Simulation summary

- MnPtSe2S2 in P2/m, 4 + 4 superlattice: rev-vdW-DF2 largest atomic spin magnetic moment 2.813 μB
- Zr2Co in I4/mmm: r2SCAN meta-GGA net spin moment 0.5 Bohr magnetons per atom
- CsNiS2 in No. 166: PET-OMat-S (machine-learned potential) elastic stiffness c11 49.96 GPa, elastic stiffness c12 65.31 GPa, elastic stiffness c13 34.02 GPa, elastic stiffness c33 89.44 GPa, elastic stiffness c44 -0.55 GPa, max. Γ phonon freq. (computed cell) 263.4 cm^-1
- stannic selenide (SnSe2) in No. 122: TASK hole conductivity effective mass (directional harmonic mean) 0.726 m_e